Computed values

Task: estimate the harmonic transition-state theory on RPBE//rev-vdW-DF2 result for CHC(C)CC(a) → CCCC(a) + CH(a), RuAl(110), Al/Ru termination.
Answer: log10 of the forward rate constant in s⁻¹ at 200 °C 9.6, log10 of the forward rate constant in s⁻¹ at 300 °C 10.2, log10 of the forward rate constant in s⁻¹ at 400 °C 10.7 and log10 of the backward rate constant in site⁻¹ s⁻¹ at 300 °C and unit coverages 2.1